| compound | space group | case | theory | result |
|---|---|---|---|---|
| Cu | Fm-3m | ordered alloy with Cr on 1 of 16 Cu sites, neutral Cu15Cr cell of symmetry Im-3m, in tension along [110], other stresses relaxed | DFT (r2SCAN) | E_strain at tensile strain ε = 1% 0.5 meV/atom; E_strain at tensile strain ε = 2.5% 3.0 meV/atom; E_strain at tensile strain ε = 5% 10.1 meV/atom; E_strain at tensile strain ε = 6.2% 14.4 meV/atom; E_strain at tensile strain ε = 7.5% 18.7 meV/atom; E_strain at tensile strain ε = 8.1% 20.9 meV/atom |
| InP (indium phosphide) | F-43m | ordered alloy with Mn substituting for 1 of 8 In atoms, In7MnP8 (F-43m), uncharged cell, stretched in the [111] direction with all other strains free to relax | DFT (r2SCAN) | E_strain at tensile strain ε = 1% 0.8 meV/atom; E_strain at tensile strain ε = 2.5% 4.7 meV/atom; E_strain at tensile strain ε = 5% 18.5 meV/atom; E_strain at tensile strain ε = 7.5% 40.9 meV/atom; E_strain at tensile strain ε = 10% 71.5 meV/atom; E_strain at tensile strain ε = 12.5% 109.5 meV/atom |